First-principles data

perovskite SrTiO$_{3}$ with 2 N substituting for O and 1 O vacancy per 4 formula units, lowest arrangement found, stress-free, space group P1, pseudocubic axes a ≤ b ≤ c / DFT (LDA) (remark: not checked against measurements; the cell is polar, so this may be a frozen ferroelectric's response; omits the quantum motion that keeps real SrTiO3 non-polar; includes local shifts around the defects) / formal-charge ionic polarization 9.0 μC/cm2
amorphous In-Zn-O with In:Zn = 1:1, O atom (bonded to 3 In; 3.80 Å from the defect) at an O vacancy holding two H (charge 0; as two H on metals; the missing O was bonded to 4 In; nearest metals In at 2.1 Å, In at 2.2 Å, In at 2.2 Å, In at 2.3 Å and Zn at 3.5 Å) / DFT-r2SCAN (remark: such values missed their lab check; a learned potential made the glass) / ¹⁷O quadrupolar coupling constant C_Q 4.35 MHz / asymmetry η$_{Q}$ of the quadrupole coupling tensor 0.57
amorphous Ni$_{50}$Ta$_{50}$ with one added W atom, relaxed from the largest voids, mean over sites / DFT-r2SCAN (remark: this method missed its lab check; a learned potential made the glass; single hops understate the barrier to diffusion) / migration barrier of the lowest-energy single hop, relative to its starting site 1.48 eV
β-phase ZrF$_{4}$(100), reaction Zr* + 4 F* + SiH4(g) → Zr vacancy + ZrHF3(g) + SiH3F(g) at a top Zr atom (originally bonded to 6 F), 1.54 nm² cell / r2SCAN+rVV10 (remark: this method missed its lab check on which materials etch) / overall ΔE per removed atom 4.55 eV